Calculated properties

According to HSE06, Mg<sub>3</sub>N<sub>8</sub>Si<sub>4</sub>Zn (P1) (remark: doubtful: it includes the strain energy of another functional's geometry) has an excess enthalpy over a mechanical mixture of Pna21 MgSiN<sub>2</sub> and Pna21 ZnSiN<sub>2</sub> of -1.774 meV atom⁻¹.

At the r2SCAN level, Fe substituting for V in Ta2VB6 (R-3m) (1 in 4) (remark: doubtful) shows a spin polarization near E<sub>F</sub> of 11.05 % and a net spin magnetic moment per cell of 7.244 Bohr magnetons.

According to PBEsol, vacancy-ordered double perovskite Br<sub>6</sub>Rb<sub>2</sub>Te has a ΔE<sub>f</sub> of -1.30 eV/atom.

At the PBE level, a neutral Ti vacancy (site 1 of 3) in HfTi3O8 (P2) (24-atom cell) shows a net spin magnetic moment per cell of 4 Bohr magnetons and a largest atomic spin magnetic moment of 0.420 Bohr magnetons.

According to PW91, an As<sub>Ge</sub> center in GeSi<sub>7</sub> (P-43m) (1 in 4) has a calculated largest spacing between adjacent energy levels near the Fermi level of 0.259 eV and a calculated energy separation between the highest filled and lowest empty states of 0.000 eV.

According to LDA, the (100) surface of AlTaO4 (C2/m) (5.8 Å film) (remark: doubtful: it includes the strain energy of another functional's geometry) has a surface energy γ of 0.96 J m⁻².

According to PBE, the (110) Ru<sub>2</sub>SiZn surface (P4/mmm) (4.1 Å film) has a mean density of states in a window of roughly ±0.2 eV centred on E<sub>F</sub> of 1.339 states/eV per atom.

According to PBEsol, the (010) GeNiPtSi surface (P2<sub>1</sub>/m) (7.2 Å film) has a work function φ of 4.79 eV.

According to PBEsol, a Mo<sub>Nb</sub> center in AsLi<sub>2</sub>NbO<sub>6</sub> (R3) (1 in 4) has a length of lattice vector a of 5.054 Å, a c-axis lattice parameter of 14.00 Å, a mean distance between the dopant and its 6 nearest neighbours of 1.956 Å and a per-atom volume change ΔV/V<sub>0</sub> of 0.384 %.

According to LDA, an O<sub>i</sub>[0] center in O<sub>7</sub>ScSi<sub>2</sub>Y (C2) (33-atom cell, from the pure elements) (remark: doubtful: it includes the strain energy of another functional's geometry) has a formation energy of 1.07 eV.

According to PBE, C11b NbSi2 (I4/mmm) has a mean density of states in a window of roughly ±0.2 eV centred on E<sub>F</sub> of 0.314 states/eV per atom and a mean magnitude of the group velocity on the Fermi surface of 6.737 10⁵ m/s.

At the PBEsol level, the (11-20) CaCdGeP<sub>2</sub> surface (P6<sub>3</sub>mc) (5.9 Å film) shows an electron affinity (EA) of 4.63 eV.

According to r2SCAN, W2Mo3Si3 (C2/c) has a length of lattice vector a of 10.81 Å, a cell length b of 9.648 Å and a c-axis lattice parameter of 4.898 Å.

At the HSE06@PBE level, the (100) CdHgTe<sub>3</sub>Zn surface (Imm2) (4.5 Å film) shows a calculated band-gap energy of 2.33 eV.

At the PBEsol level, Se substituting for N (site 3 of 6) in GaAlN2 (P3m1) (1 in 24) shows a calculated largest spacing between adjacent energy levels near the Fermi level of 1.984 eV and a calculated energy separation between the highest filled and lowest empty states of 0.000 eV.

According to PBEsol, α-quartz SiO2 (P3221) has a length of lattice vector a of 4.951 Å and a c-axis lattice parameter of 5.452 Å. When it is measured, a = 4.914, c = 5.406 Å (α-quartz, 300 K).